{"compound": "LiMnN2", "space_group": "I-42d", "method": "r2SCAN", "total magnetic moment per atom [Bohr magnetons per atom]": 0.00}
{"compound": "Te8Se", "space_group": "C2", "system": "(201) surface", "method": "r2SCAN", "specific surface energy [J m⁻²]": 0.13}
{"compound": "CuAc2O4", "space_group": "I4/mmm", "method": "r2SCAN+U", "D_calc [g cm⁻³]": 8.73, "ΔE vs. competing phases [meV/atom]": 38}
{"compound": "TaZr3Sc3N8", "space_group": "R-3m", "method": "r2SCAN", "difference in %R between polarizations (λ = 633 nm) [points]": 3}
{"compound": "Ga3LiN3H", "space_group": "P3m1", "method": "HSE06", "formation energy from the elements [eV/atom]": -0.49}
{"compound": "Ba3TeO6", "space_group": "P21/c", "method": "r2SCAN, harmonic", "minimum optical phonon frequency at q = 0 (r2SCAN, imaginary given as negative) [1/cm]": 34, "highest q = 0 phonon frequency from the analytic part of the r2SCAN dynamical matrix [1/cm]": 682, "r2SCAN minimum phonon frequency ω_min over cell-doubling modes (< 0 if imaginary) [1/cm]": 20, "max. imag. phonon freq. (r2SCAN, listed as negative, 0 if none) [1/cm]": 0, "highest phonon frequency calculated with r2SCAN [1/cm]": 685, "r²SCAN mean phonon frequency [1/cm]": 286}
{"compound": "VNb2O6", "space_group": "P42/mnm", "method": "r2SCAN", "calculated Kane parameter Ep for the transition across the lowest direct bandgap [eV]": 0.00}
{"compound": "MgK4P14", "space_group": "P-1", "system": "temperature: 300", "method": "Boltzmann equation in PET-MAD, on a structure that the potential relaxed and DFT didn't", "avg. phonon linewidth/frequency (300 K, BTE, ML potential) [%]": 9.92}